Compound & Functional & Modulus of rigidity [GPa] & Young's modulus of elasticity [GPa] \\
\hline
anti-bixbyite Be3P2 & r²SCAN & 77 & 182 \\